DFT results

According to MACE-MPA-0 (machine-learned potential), Pb4CdSTe4 in R-3m has a volume of 32.3 Å³ per atom.